formula & symmetry & system & functional & remark & result \\
\hline
wurtzite gallium nitride & P6_3mc, #186 & Ca substitutional on Ga next to a Ga-site vacancy, total magnetization (μB): 1 for q = +1, 0 for q = 0 & HISS + one-dimensional multiphonon theory with HSE06 coupling & the same atoms are lower as another defect; from an extrapolated curve; depends on where the coupling is taken; such values missed their lab check badly, and real capture can be far faster & hole capture cross section by direct multiphonon emission at 300 K for the defect in charge state 0 9.2e-16 cm² \\
a-InGaZnO (In:Ga:Zn = 1:3:2) & - & O atom (bonded to 1 In, 1 Ga and 2 Zn; 3.05 Å from the defect) at an O vacancy (charge +2; the missing O was bonded to 1 In and 2 Ga; nearest metals In at 2.2 Å, Ga at 2.4 Å, Ga at 2.8 Å, Ga at 2.9 Å and Zn at 3.0 Å) & LAK on r2SCAN geometries & such values missed their lab check; a learned potential made the glass & ¹⁷O QCC (C_Q) 1.91 MHz \\
CoSi2(111) without adsorbates, its outer trilayer consisting of one Co plane between two Si planes & - & Cl atom (bonded to Mo) of intact adsorbed MoCl5, θ = 0.91 nm⁻² & r2SCAN on r2SCAN+rVV10 geometries & at best metastable, as a reacted form is lower; a charge-transfer final state, so the main line may lie higher & final-state Bader charge of Cl, including the core-hole charge 0.01 e; local spin moment of Cl in the presence of the core hole 0.03 μ_B; Bader electrons gained by the adsorbate upon core-hole creation (overestimates the charge transfer) 0.84 \\
the reaction Ru(cymene)(chd)(g) + 21/2 CH3OH(g) → Ru(s) + 21/2 CO(g) + 16 CH4(g) & - & chd: 1,3-cyclohexadiene, cymene: p-cymene & optB88-vdW//rev-vdW-DF2 & this method missed its lab check, putting depositions too far uphill & reaction energy (electronic) -0.28 eV; ΔrG at 200 °C, pi = 1 bar for every gas -12.04 eV; ΔrG at 300 °C, pi = 1 bar for every gas -14.14 eV; ΔrG at 400 °C, pi = 1 bar for every gas -16.23 eV \\